Computed values

We ran DD-RSH-CAM on the Mo_i defect in orthorhombic tantalum(V) nitride (remark: a lower state may be missing; less sure for a partly filled d or f shell; a charge may not be stable; this method missed its lab check) and found that its transition level ε(+5/+4) measured from the VBM is 0.72 eV, its transition level ε(+5/+4) measured down from the CBM is 1.58 eV, its transition level ε(+2/+1) measured from the VBM is 1.83 eV, its transition level ε(+2/+1) measured down from the CBM is 0.47 eV, its transition level ε(+1/0) measured from the VBM is 1.98 eV and its transition level ε(+1/0) measured down from the CBM is 0.32 eV. We ran PBEsol ΔSCF on HSE06 geometries on an O atom (bonded to 2 Si at 1.61 to 1.62 Å with an angle of 147°; 6.0 Å into the amorphous SiO2 from the interface) in a stack of SiO2 on 4H-SiC(1-100) (remark: atoms' shifts narrowly missed their lab check; one small model of the interface) and found that its O 1s BE shift (reference: mean peak position inside the amorphous SiO2 film) is 0.02 eV, its initial-state (IS) term of the O 1s core-level shift (CLS) with the mean line inside the amorphous SiO2 taken as zero is -0.07 eV and its final-state (relaxation) component of the O 1s chemical shift referenced to the mean peak position inside the amorphous SiO2 is 0.09 eV. We ran DFT (r2SCAN) on the 12 Ga atoms in amorphous 3:1:2 indium-gallium-zinc oxide (defect-free, quenched sample 6) (remark: not checked against measurements; a learned potential made the glass) and found that its site-to-site standard deviation of the initial-state gallium 1s core-level shift is 0.19 eV, its most negative initial-state Ga 1s XPS chemical shift from the mean binding energy is -0.29 eV and its maximum ΔE_B(Ga 1s) (initial-state, relative to the atoms' mean) is 0.41 eV. When the bond scission of adsorbed AlHF that gives AlH* and F* on tungsten (110) is calculated with harmonic transition-state theory on RPBE//rev-vdW-DF2, the log10 of the forward rate coefficient in s⁻¹ at 200 °C is -2.3, the log10 of the forward rate coefficient in s⁻¹ at 300 °C is 0.2, the log10 of the forward rate coefficient in s⁻¹ at 400 °C is 2.0 and the log10 of the reverse rate constant in s⁻¹ at 300 °C, per site at unit coverages is 11.1.